{"compound": "Ir", "method": "BLYP", "electronic density of states near the Fermi level (within about 0.4 eV) [states/eV per atom]": 1.102}
{"compound": "tetragonal Sc4AsS3 (100)", "space_group": "I4/mmm", "system": "slab thickness = 10.4 Å", "method": "r²SCAN", "electronic density of states near the Fermi level (within about 0.2 eV) [states/eV per atom]": 0.582}
{"compound": "scheelite-type TcCsO4 (100)", "space_group": "I4_1/a", "system": "slab thickness = 9.0 Å", "method": "PBEsol", "surface energy γ [J/m^2]": 0.19}
{"compound": "rhombohedral Lu3TeSe2H3", "space_group": "R32", "method": "PBEsol", "orientationally averaged electronic relative permittivity εr,∞": 10.41, "mean long-wavelength refractive index": 3.227}